HSE06 predicts that monoclinic Cd2MgZn3S6 [Pm] (remark: doubtful: it includes the strain energy of another functional's geometry) has an enthalpy of mixing ΔH_mix from the R3m end members CdZn2S3 and CdMg2S3 of 2.654 meV/atom.